According to HSE06 on r2SCAN geometries, α-Ga$_{2}$O$_{3}$ (R-3c) doped with Ta on 6.25% of the Ga sites (2.6×10²¹ cm⁻³) (periodically repeated neutral dopants, lattice constants fixed at the undoped r2SCAN values, no SOC) (remark: not checked against measurements; dopant states pin the Fermi level, so the carrier count is an estimate) has a mean energy of the second-lowest majority-spin tantalum d level in the conduction band above the valence band maximum of 7.07 eV, a lowest energy of the second-lowest majority-spin Ta d-like level lying in the conduction band, measured from the valence-band maximum of 6.97 eV, a top of the second-lowest majority-spin Ta d level in the conduction band above the valence band edge of 7.13 eV, a fractional occupancy of the second-lowest Ta d-derived level in the conduction band, majority spin of 0.0 % and an on-site Ta contribution to the second-lowest majority-channel Ta d state in the conduction band of 74 %.